Simulation summary

SevenNet-l3i5 (machine-learned potential) predicts that trigonal Mn₆N (space group P-31m) (remark: without LO-TO splitting) has a maximum zone-center phonon frequency (no LO-TO splitting) of 754 1/cm.
DFT (PBEsol) predicts that monoclinic Fe₂Pt₃Mn₂ (space group C2/m) (remark: not the ground state) has a ΔEf of -0.10 eV atom⁻¹.
MACE-MPA-0 (machine-learned potential) predicts that tetragonal Hf₅Mn₄Cu (space group P4/mmm) has a volume of 16.2 Å^3/atom.
hybrid DFT (HSE06) gives monoclinic Hg₂Al₃GaTe₈ (space group C2) a computed electronic band gap of 1.88 eV.